Calculated properties

Within r²SCAN, Sc4SiS2 in Cmmm is found to have a shear modulus of 50 GPa and a Young's modulus of 124 GPa.
Li2BaTe2 in I4/mmm was studied in r²SCAN, where its shear modulus equals 17 GPa and its Young's modulus equals 44 GPa.